Simulation summary

surface obtained from bare rutile SnO2(110) by removing 7.0 O per nm² and incorporating 2 Cl for every O lost, surface area of 1.29 nm² per cell | r2SCAN+rVV10 (remark: a rebuilt layer, which a real surface needn't reach; sensitive to the slab's thickness) | mean Bader charge (added Cl bonded to 1 Sn) -0.54 e | mean Cl-Sn bond length (added Cl bonded to 1 Sn) 2.333 Å
reaction 5/2 AlH3(N(CH3)3)(g) + 1/3 [MoF5]3(g) → Mo(s) + 5/2 AlHF2(g) + 5/2 N(CH3)3(g) + 5/2 H2(g) | r2SCAN+rVV10//rev-vdW-DF2 (remark: this method missed its lab check, putting depositions too far uphill) | electronic reaction energy -3.59 eV | reaction free energy with each gas at 1 bar (200 °C) -6.95 eV | reaction free energy with each gas at 1 bar (300 °C) -7.60 eV | reaction free energy with each gas at 1 bar (400 °C) -8.24 eV
alpha-beryllium oxide, Hf on the Be site, in the q = +2 charge state | HSE (remark: rough, as a distortion around the defect is nearly unstable) | stretching force constant between Hf and O (the 3 nearest O) 26.4 eV/Å² | stretching force constant between Hf and O (the 4th nearest O) 20.5 eV/Å²
gas-phase reaction Mo(EtCp)2H2 → Mo(EtCp)2H + H | r2SCAN-D4//PBE0-D3(BJ) (remark: not checked against measurements) | bond dissociation enthalpy at 298 K 275.6 kJ/mol
breakdown of CHNH2 already adsorbed on Al/Ir-terminated IrAl(110) into NH2* and CH* | harmonic transition-state theory on optB88-vdW//rev-vdW-DF2 (remark: the same calculation in rev-vdW-DF2 missed its lab check on barriers) | log10 of the forward rate constant in s⁻¹ (200 °C) 2.7 | log10 of the forward rate constant in s⁻¹ (300 °C) 4.6 | log10 of the forward rate constant in s⁻¹ (400 °C) 5.9 | log10 of the backward rate constant in s⁻¹ (300 °C, per site at unit coverages) 6.7
clean CoSi2(111) surface with Si–Co–Si trilayer termination, surface Co atom (bonded to 7 Si, and to Cl of the adsorbate; 0.5 Å below the adsorbate-free surface's top heavy atom) beside reacted SiH3Cl (split into SiH3 (on Co and Si) and Cl (on Co and Si)), adsorbate coverage of 0.91 per nm² | PBEsol ΔSCF on r2SCAN+rVV10 geometries (remark: its lab check passed, but had no case like this; its calibration, in a metal, may not carry over; other products may be lower) | core-level Co 2p3/2 binding energy (from the Fermi level, calibrated to one measured line) 778.30 eV
otherwise H-covered Si(110), reaction Ge2H6(g) → Ge2H5* + H* (dissociative adsorption) at two bonded surface atoms (bare Si and bare Si), 1.25 nm² cell | HSE06-D3(BJ)//r2SCAN+rVV10 with a ωB97M-V cluster correction (remark: not checked against measurements; other bonds change too; the product isn't quite the equation's) | reaction energy (from the separated reactants to the product) -1.44 eV
the second transition state in the aqueous cleavage of the Sn-O bond of Sn(OH)3-OIn(OH)2(H2O) (a cluster model of an oxide of In, Ga, Zn or Sn, such as IGZO or ITO) by oxalic acid, 3 further explicit waters, etchant at 1 mol/L, a path on which the metal first binds the new group; at this point: Sn-O breaks | ωB97M-V/SMD//B3LYP-D4 | Sn-O Wiberg bond order (bond to the leaving group) 0.05 | intrinsic atomic orbital charge on the central Sn 2.01 e | intrinsic atomic orbital charge on the leaving O -0.92 e
(benzene)(1,3-cyclohexadiene)ruthenium adsorbed on α-cristobalite SiO2(101) with 4.9 single silanols per nm², intact molecule, surface coverage 0.61 nm^-2 | RPBE-D3//r2SCAN+rVV10 (remark: the same calculation in r2SCAN+rVV10 missed its lab check) | adsorption energy (negative if bound) -0.76 eV
Au substituted at the Ti position in non-crystalline TiSi, averaged over sites | PBEsol on r2SCAN geometries (remark: not checked against measurements; a learned potential made the glass; only 1 site gave a value; sites were chosen for an easy hop of the host's atom) | barrier to hop into a neighbouring Ti vacancy 0.49 eV
reaction Ti(N(CH3)2)2(NH2)* + H* → Ti(N(CH3)2)(NH2)* + HN(CH3)2* on N/Ti-terminated TiN(100) | rev-vdW-DF2 (remark: this method missed its lab check; the saddle is only one stage's, and another may be higher; DFT didn't follow the whole path) | activation barrier from the separately adsorbed reactants 1.26 eV
gaseous Ru(C4H6)(CO)3 (C4H6 has SMILES C=CC=C), from the crystal with space group Pnma, 4 formula units per primitive cell, hypothetical packing copied from the Fe analogue | rev-vdW-DF2 | dipole moment 2.83 D | lowest harmonic wavenumber 68 cm-1 | mean Ru-C bond length 2.088 Å
defect-free O site near the all-amorphous interface of SiO2 on InGaZnO4, atomistic model 2, 5.7 Å into the amorphous SiO2 from interface 2, total charge +1, reaction: O-H → H on another O, sought towards the channel's middle | HSE (remark: one path at one site in one model; not checked against measurements) | forward barrier 0.17 eV | reverse barrier 0.31 eV | reaction energy (final less initial state) -0.14 eV
clean amorphous Al2O3 surface, reaction Al* + SiF4(g) → [1 Si in Al's place, with 1 F adsorbed]* + AlF3(g) at a top Al atom (originally bonded to 3 O), surface area of 1.11 nm² per cell | RPBE//r2SCAN+rVV10 (remark: not checked against measurements; one patch of a glass that a learned potential made) | reaction energy of the conversion -0.46 eV
the gas-phase ligand exchange MoF6 + Al(CH3)3 → Mo(CH3)F5 + Al(CH3)2F | PW6B95-D3(BJ)//ωB97X-D3(BJ) (remark: not checked against measurements) | activation enthalpy at 298 K (from separated reactants, singlet path) -5.4 kJ/mol
charge-compensated Mn-doped tetragonal ZrO2 (P42/nmc) with Mn on 6.25% of cation sites and vacancies on 3.12% of O sites, unstressed, disorder represented by a single Zr30Mn2O62 quasirandom cell | DFT-LDA (remark: the same calculation in r2SCAN+rVV10 missed its lab check) | mean static permittivity (at fixed strain) 37.3 | lowest principal static permittivity (at fixed strain) 22.2 | middle principal static permittivity (at fixed strain) 42.6 | highest principal static permittivity (at fixed strain) 47.1
amorphous indium-gallium oxide (1:1 In:Ga), Ga atom (bonded to 5 O; 3.51 Å from the defect) at an O vacancy holding one H (charge -1; as H on metal; the missing O was bonded to 1 In and 2 Ga; nearest metals In at 1.5 Å, Ga at 1.7 Å, Ga at 2.7 Å, Ga at 3.5 Å and In at 3.7 Å) | r²SCAN (remark: such values missed their lab check; a learned potential made the glass; metals trap two of the electrons, and in HSE06 such forms are almost never as stable as charge +1; the sign means little, as η is near 1) | quadrupole coupling C_Q of ⁷¹Ga -13.1 MHz | field-gradient asymmetry η 0.97
bare Ru(0001), C atom (in C9H9O3Ru; bonded to 3 C and Ru) of the adsorbed product of the step Ru(dmbd)(CO)3 → C9H9O3Ru* + H* (Ru(dmbd)(CO)3 dissociates at a C-H bond of one of the diene's methyls; dmbd = 2,3-dimethylbutadiene), coverage 0.99 per nm² | r2SCAN+rVV10 (remark: the product may have lower forms) | shortest bond length C-C 1.45 Å | longest bond length C-C 1.47 Å | bond length C-Ru 2.39 Å | height above the adsorbate-free surface's top heavy atom 2.3 Å
GaP (gallium phosphide), Ru on the Ga site | HSE | highest stable charge 1 e
gas-phase reaction HfCpCl3 + SiH(OSiH3)3 → HfHCl3 + Si(OSiH3)3(cyclo[CHCHCHCHCH]), second reactant: a molecular model of a hydride; surface modeled: silica | transition-state theory with Eckart tunneling on PBE0-D3(BJ)//ωB97X-D3(BJ) (remark: not checked against measurements; another of the model's groups binds in the highest saddle, which may lie too low) | log10 of the rate constant in cm³ molecule⁻¹ s⁻¹ (100 °C, high-pressure limit) -35.3 | log10 of the rate constant in cm³ molecule⁻¹ s⁻¹ (200 °C, high-pressure limit) -31.4 | log10 of the rate constant in cm³ molecule⁻¹ s⁻¹ (300 °C, high-pressure limit) -28.8 | log10 of the rate constant in cm³ molecule⁻¹ s⁻¹ (400 °C, high-pressure limit) -27.0
GaAs (gallium arsenide), gallium–arsenic divacancy, ground-state structure at each charge state q | HSE | change in formation energy at a hydrostatic volume change of -1.5% (charge +1, Fermi level at the valence band top) 18 meV | change in formation energy at a hydrostatic volume change of +1.5% (charge +1, Fermi level at the valence band top) -40 meV | change in formation energy at -2% biaxial strain in the (001) plane in the most favourable orientation (charge +1, Fermi level at the valence band top) -48 meV | change in formation energy at +2% biaxial strain in the (001) plane in the most favourable orientation (charge +1, Fermi level at the valence band top) -29 meV | change in formation energy at -1% strain under uniaxial stress along [110] in the most favourable orientation (charge +1, Fermi level at the valence band top) 33 meV | change in formation energy at +1% strain under uniaxial stress along [110] in the most favourable orientation (charge +1, Fermi level at the valence band top) -21 meV
In-doped wurtzite Al0.83Sc0.17N with In on 16.7% of cation sites, unstressed, disorder represented by a single Al32Sc8In8N48 quasirandom cell | r²SCAN (remark: the same calculation in r2SCAN+rVV10 missed its lab check) | electromechanical coupling kt² 8.8 %
gas-phase dissociative ionization e⁻ + Te(NMe2) → Te + NMe2⁺ + 2 e⁻ | B2GP-PLYP-D3(BJ)//ωB97X-D3(BJ) (remark: not checked against measurements; a ground state's spin is unsure; the ion is taken intact, though it has a lower isomer) | thermochemical threshold energy at 0 K 10.71 eV
aqueous conversion of [TeF2(OH)2] (seesaw, singlet) to [TeF2(OH)2(H2O)] (square pyramidal, singlet), balanced with H2O(l) | PBE0-D3(BJ)/SMD//B3LYP-D4 with no outer waters (remark: not checked against measurements) | standard Gibbs energy change at 25 °C 9.2 kJ/mol
hydrogen-terminated Si-face 4H-SiC(0001) surface (one H on each surface Si), band of the Si-H stretch of SiH bonded to three C (12 modes per cell), in-plane cell area of 1.0 nm² | r2SCAN+rVV10 (remark: not checked against measurements) | infrared intensity (per cell, field normal to the surface) 210 km/mol
glassy ZrO2, reaction Zr-O + NH3 → Zr-NH2 + H-O of one molecule with one Zr-O bond, for one representative 2.02 Å Zr–O bond, attacked Zr coordinated by 7 O, leaving O by 3 Zr, at 107° and 145° to the breaking bond | PBE0-D3(BJ) on r2SCAN+rVV10 geometries (remark: barely checked against measurements; a learned potential made the glass; other bonds change too; probably about 0.2 eV too low, to judge by coupled cluster on molecules; the search is unsure in glasses with a metal; the attacked bond doesn't fully break) | transition-state energy (relative to the free gas and the empty glass) 2.68 eV
Ti(CH3)I3 adsorbed on the Al-terminated Al3Ti(110) surface | rev-vdW-DF2 (remark: this method missed its lab check) | formation energy (against Ti(s), CH4(g), HI(g) and H2(g)) -5.02 eV
Pca2_1 Hf0.5Zr0.5O2 (011) slab in vacuum (8 cation layers), polar axis c, Hf and Zr in alternate planes, with 2 × (F⁻ added on the positive face and O replaced by F on the negative face) per 37 Å² cell, faces named by its polarization as cut | r2SCAN+rVV10 (remark: not checked against measurements; the film left that phase as it relaxed, and what it became depends on the search) | mean bond length in cation layer 1 (counted from the polarization's positive face) 2.076 Å | mean bond length in cation layer 2 (counted from the polarization's positive face) 2.133 Å | mean bond length in cation layer 3 (counted from the polarization's positive face) 2.131 Å | mean bond length in cation layer 4 (counted from the polarization's positive face) 2.146 Å | mean bond length in cation layer 5 (counted from the polarization's positive face) 2.146 Å | mean bond length in cation layer 6 (counted from the polarization's positive face) 2.131 Å
non-crystalline SiBCN with 8 atom % H (represented by Si28B24N54C8H10), reaction B-N + H2O → B-OH + H-N of one molecule with one B-N bond, for one 1.49 Å bond taken as typical, between an attacked B with 2 N and 1 C nearest neighbours and a leaving N with 1 B and 2 Si at 104° and 129° to the bond | r2SCAN+rVV10 (remark: the glass is a bond-switching model; this glass's gap and easiest reactions may be those of defects) | zero-point correction to the energy of the molecule beside the bond before it reacts (relative to the free gas and the empty glass) 0.08 eV | zero-point correction to the transition-state energy (relative to the free gas and the empty glass) -0.01 eV | zero-point correction to the reaction energy (from the free gas and the empty glass) 0.15 eV
Be-doped polar orthorhombic HfO2 (Pca2₁) with Be on 3.12% of cation sites and charge-compensating vacancies on 1.56% of O sites, (001) epitaxial film, 0% biaxial strain, alloy modeled by one Hf31BeO63 SQS | HSE06 on r2SCAN+rVV10 geometries (remark: not checked against measurements) | theoretical band gap (counting any defect levels) 5.43 eV
amorphous In-Ga-Zn-O (In:Ga:Zn = 2:1:2), O atom (bonded to 2 In, 1 Ga and 1 Zn; 3.92 Å from the defect) at interstitial H (charge -1; as H on metal; nearest metals Zn at 1.8 Å, In at 1.8 Å, Zn at 3.0 Å, Ga at 3.0 Å and In at 3.0 Å) | r²SCAN (remark: not checked against measurements; a learned potential made the glass; usually not the lowest form at this charge; includes a lasting rearrangement of the glass; without the cell's charged background, about 0.2 eV higher per unit of positive charge; with the core hole its sign may differ) | initial-state O 1s binding-energy shift (relative to its element's mean in the defect-free film) -0.22 eV | initial-state O 1s binding-energy shift (relative to the same atom without the defect) 0.09 eV
Al3Nb (I4/mmm), Al vacancy, D022 structure | RPBE + transition-state theory with r2SCAN vibrations (remark: the same calculation in r2SCAN missed its lab check on diffusion in compounds) | log10 of the defect's own diffusion coefficient in cm²/s at 300 °C (along c) -11.5